OFR2 run on 2H-WTe2 (space group P63/mmc) finished: theoretical widest band gap in the vicinity of the Fermi level = 0.930 eV, theoretical ε(lowest unoccupied) − ε(highest occupied) = 0.930 eV; vs measured: WTe2 (1T', 6-layer polytype): band gap 0.06 eV (quantum spin Hall monolayer on bilayer graphene/6H-SiC, scanning tunneling spectroscopy)
rev-vdW-DF2 run on InGa3P3As (space group R3m) finished: theoretical widest band gap in the vicinity of the Fermi level = 0.239 eV, theoretical ε(lowest unoccupied) − ε(highest occupied) = 0.239 eV